First-principles data

crystal & symmetry & case & theory & electron mobility in the photodiode [cm²/(V s)] & photodiode hole mobility μh [cm²/(V s)] \\
\hline
BaYCuTe3 & Cmcm & - & AMSET (on r²SCAN's bands) & 27.0 & 36.4 \\
ordered Mg0.2Zn0.8O & P3m1 & wavelength: 443, thickness: 2000, diameter: 50, bias: 3, gap: HSE06, bands: semilocal & AMSET (on r²SCAN's bands) & 181.3 & 12.4 \\
SbSe2 & C2/m & - & AMSET (on HSE06's bands) & 66.4 & 88.2 \\
ReO3-type aluminum fluoride & - & - & AMSET (on r²SCAN's bands) & 51.7 & 5.1 \\
Ca3N2 (calcium nitride) & Ia-3 & - & AMSET (on r²SCAN's bands) & 256.0 & 3.8 \\
DyCu3S3 & R-3 & - & AMSET (on r²SCAN's bands) & 31.5 & 41.5 \\
Ag2Al2TeSe3 & C2 & - & AMSET (on r²SCAN's bands) & 340.7 & 26.6 \\
CaBiSe2Br & C2/m & - & AMSET (on r²SCAN's bands) & 12.4 & 2.0 \\
Sr4CaO5 & I4/m & - & AMSET (on r²SCAN's bands) & 37.7 & 6.0 \\
ZrSe3 & P21/m & - & AMSET (on HSE06's bands) & 118.5 & 80.8 \\
HfZr2N4 & Pnma & wavelength: 430, thickness: 500, diameter: 20, bias: 1.2, gap: HSE06, bands: semilocal & AMSET (on r²SCAN's bands) & 27.3 & 68.3 \\
tetragonal lead tellurite & - & - & AMSET (on r²SCAN's bands) & 4.4 & 1.7 \\
Zn3BeO4 & I-42m & - & AMSET (on HSE06's bands) & 195.4 & 15.7 \\
CsHg2Br4 & P1 & wavelength: 200, thickness: 2000, diameter: 80, bias: 5, gap: HSE06, bands: semilocal & AMSET (on r²SCAN's bands) & 5.4 & 0.6 \\
ordered Mg0.75Hg0.25S & P-43m & - & AMSET (on r²SCAN's bands) & 96.2 & 4.8 \\
Ba7TiN6 & Pbcn & - & AMSET (on r²SCAN's bands) & 12.1 & 2.2 \\
NaAlP2S6 & P-31c & wavelength: 213, thickness: 1000, diameter: 30, bias: 2, gap: HSE06, bands: semilocal & AMSET (on r²SCAN's bands) & 50.2 & 8.5 \\
MgTe & F-43m & - & AMSET (on r²SCAN's bands) & 149.1 & 25.3 \\
CaBi2Se4 & R-3m & - & AMSET (on r²SCAN's bands) & 59.2 & 7.1 \\
Mg2GeO4 (magnesium orthogermanate) & Fd-3m & - & AMSET (on r²SCAN's bands) & 242.4 & 11.0 \\
PbBi2Se4 & R-3m & - & AMSET (on r²SCAN's bands) & 491.9 & 134.1 \\
La3Al5O12 garnet & - & wavelength: 165, thickness: 2000, diameter: 80, bias: 5, gap: HSE06, bands: semilocal & AMSET (on r²SCAN's bands) & 19.9 & 7.9 \\
SrAg2Se2 & P-3m1 & - & AMSET (on r²SCAN's bands) & 187.8 & 18.7 \\
Au2SbS2 & C2/m & - & AMSET (on HSE06's bands) & 109.0 & 28.5 \\